Calculated properties

slab model of the monoclinic Hf0.5Zr0.5O2 (-111) surface (P21/c, free-standing, 5 cation layers), Hf and Zr in alternate planes, with 4 × (O added as a peroxide) on each face per 44 Å² cell by one-shot HSE06 on r2SCAN+rVV10 orbitals and geometries (remark: this method missed its lab check; the k-mesh can miss a band edge) → ionisation energy (from the bulk band edge, face with the higher vacuum level) 9.63 eV, ionisation energy (from the bulk band edge, face with the lower vacuum level) 9.58 eV
reaction Mo(PhEt)2* + O* → Mo(PhEt)* + cyclo[C(CH2CH3)CHCH(O)CHCHCH]* on Mo(111), PhEt: ethylbenzene by optB88-vdW//rev-vdW-DF2 (remark: the same calculation in rev-vdW-DF2 missed its lab check; only an estimate, as no saddle converged) → activation barrier from the separately adsorbed reactants 0.06 eV
bond scission of adsorbed CH2C(CH2)CH2O that gives CH2C(CH)CH2O* and H* on ruthenium (10-15) by RPBE//rev-vdW-DF2 → activation barrier from the adsorbed reactant 1.03 eV
reaction Rh(acac)(cod)* → Rh(CH3C(O)CHC(CH2)O)(cod)* + H* on Rh(111) precovered with 1.3 acac per nm², 1.57 nm² cell, acac: acetylacetonate, cod: 1,5-cyclooctadiene by harmonic transition-state theory on RPBE//rev-vdW-DF2 (remark: any barrier to entering the layer is left out; may be too fast, as any rise to the separated fragments isn't counted) → log10 of the reaction probability per collision from the gas (300 °C, if the layer doesn't block it) -24.5
amorphous InGaZnO4, O atom (bonded to 2 In, 1 Ga and 1 Zn; 2.77 Å from the defect) at an O vacancy holding one H (charge -1; as H on metal; the missing O was bonded to 2 In and 1 Ga; nearest metals Ga at 2.1 Å, Ga at 2.3 Å, In at 2.6 Å, In at 2.8 Å and In at 3.5 Å) by LAK on r2SCAN geometries (remark: such values missed their lab check; a learned potential made the glass; it may ionize in a larger cell; metals trap two of the electrons, and in HSE06 such forms are almost never as stable as charge +1) → quadrupole coupling C_Q of ¹⁷O 4.93 MHz
MeSH adsorbed on α-cristobalite SiO2(101) with 4.9 single silanols per nm², coverage 0.61 per nm², intact by RPBE-D3//r2SCAN+rVV10 (remark: the same calculation in r2SCAN+rVV10 missed its lab check) → adsorption energy (negative if bound) -0.50 eV
silicon (100)-(2×1) with a single hydrogen on each dimer atom, etch step (*Si)2(*SiH)SnF + HF(g) + H2O(g) → (*Si)(*SiH)SnF2 + *SiH + H2O(g) (HF breaking the Sn-Si back bond, with H2O as the proton's relay; Sn in place of the reacting Si atom), 1.18 nm² cell by HSE06-D3(BJ)//r2SCAN+rVV10 (remark: not checked against measurements) → co-adsorption energy of both molecules before reaction (negative if bound) -1.03 eV, reaction energy (from the separated reactants to the separated products) 0.15 eV, reaction energy (from the separated reactants to the adsorbed products, before desorption) -0.33 eV, desorption energy of the gaseous product 0.48 eV
SnO2 (tetragonal, P42/mnm) with 4.17% Bi occupancy of the Sn site (1.1×10²¹ cm⁻³), periodic array of neutral dopants, at the undoped r2SCAN lattice, no spin-orbit coupling by r2SCAN (remark: not checked against measurements; its carriers are neither clearly free nor bound) → magnetic moment per dopant 0.88 μB, magnetic moment on Bi 0.24 μB, magnetic moment on Bi's neighbors 0.52 μB
amorphous oxide of Ga and Zn in the atomic ratio 1:2, Zn atom (neighbours O at 1.94, 1.96, 1.98, 2.11 and 2.44 Å; nearest metal Zn at 2.69 Å; 4.85 Å from the defect) at an O vacancy (charge +1; the missing O was bonded to 1 Ga and 2 Zn; nearest metals Zn at 1.4 Å, Ga at 1.8 Å, Zn at 3.0 Å, Zn at 3.3 Å and Ga at 3.4 Å) by LAK on r2SCAN geometries (remark: a learned potential made the glass; this form is never the stable one in HSE06) → net s spin on the atom (in its PAW sphere) 0.003 electrons, net p spin on the atom (in its PAW sphere) 0.002 electrons, net d spin on the atom (in its PAW sphere) 0.003 electrons
hydroxylated monoclinic ZrO2(-111), with 4.5 bridging OH per nm², carrying the product of O-H* + MoO2Cl2 → O-MoO2Cl* + HCl, reaction MoO2Cl* + H2 → (MoO2Cl·H2)* (with its H-H bond parted), 1.33 nm² cell by rev-vdW-DF2//r2SCAN+rVV10 (remark: not checked against measurements; a structure isn't fully relaxed; the precursor's own reaction is doubtful) → reaction energy (from the separated reactants to the adsorbed products) 0.31 eV
gas-phase reaction [Zn(SH)2]2 → 2 Zn(SH)2 by a collision-limit estimate on PBE0-D3(BJ) (remark: not checked against measurements) → log10 of an upper bound on the high-pressure rate constant in s⁻¹ (200 °C) 6.9, log10 of an upper bound on the high-pressure rate constant in s⁻¹ (300 °C) 9.0, log10 of an upper bound on the high-pressure rate constant in s⁻¹ (400 °C) 10.4
iron substituting for titanium at the 180-degree domain wall on (100) in tetragonal PbTiO3, with a and b clamped to SrTiO3, charge -1, defect at (0.5, 0.5, 0.5) of the non-polar parent's cell, one defect per 65 Å² of wall, wall moving held flat by PBEsol on r2SCAN+rVV10 geometries (remark: not checked against measurements; uncorrected for its images' field, which can attract the wall) → barrier for the wall to step through the defect (easier direction) 0.235 eV, barrier for the wall to step through the defect (harder direction) 0.237 eV, highest overall climb for the wall to pass the defect (easier direction) 0.364 eV, highest overall climb for the wall to pass the defect (harder direction) 0.364 eV